Computed values

180° domain wall on the (100) plane of Pca2_1 Hf0.5Zr0.5O2, with the tetragonal pattern reversed and the polar layers in register, cations ordered in planes that alternate along c, at +1% biaxial strain across the polar axis by PBEsol (remark: not checked against measurements) => σDW 283.4 mJ/m², barrier per unit wall area for the whole wall to advance one step, oxygen through the cation plane 31.9 mJ/m², polarisation change across the domain wall, with oxygen crossing the cation plane 136.3 μC/cm2